| Formula | Symmetry | Case | Functional | Remark | A_iso(⁶⁹Ga) [MHz] | ⁶⁹Ga anisotropic hyperfine parameter b (A∥ = a + 2b) [MHz] |
|---|---|---|---|---|---|---|
| InGaZnO4 | P2/m | Rh substituting for Ga, Ga and Zn ordered in rows, charge +1, spin 1/2, about Cs symmetry, nucleus: Ga with 5 O at 1.85 to 2.19 Å, 3.4 Å from the atom with the most spin, mean of 2 alike | r²SCAN on HSE06 geometries | the isotropic part lacks core polarization; in a test radical the isotropic part was over 25% off the all-electron value | 79.1 | 6.20 |
| GaN | - | nitrogen–gallium divacancy (Vac_N–Vac_Ga), charge +2, spin 1, about Cs symmetry, nucleus: Ga with 4 N at 1.93 to 1.94 Å, 1.93 Å from the atom with the most spin, mean of 2 alike | DD-PBE0 on HSE06 geometries | the isotropic part lacks core polarization | -46.9 | 2.18 |
| beta-Ga2O3 | - | vacancy–Ge complex (Vac_Ga–Ge_Ga), charge -1, spin 1/2, on the Ga site with 4 O at a mean 1.84 Å and the Ga site with 4 O at a mean 1.84 Å, about Cs symmetry, nucleus: Ga with 4 O at 1.84 Å, 4.23 Å from the atom with the most spin | r²SCAN on HSE06 geometries | this charge is never the stable one; the isotropic part lacks core polarization; in a test radical the isotropic part was over 25% off the all-electron value | -1.35 | 3.61 |
| GaAs | - | vacancy–O complex (Vac_Ga–O_As), charge -1, spin 1/2, about Cs symmetry, nucleus: Ga with 4 As at 2.44 to 2.47 Å, 2.44 Å from the atom with the most spin, mean of 2 alike | DD-PBE0 on HSE06 geometries | the isotropic part lacks core polarization | -22.9 | 1.76 |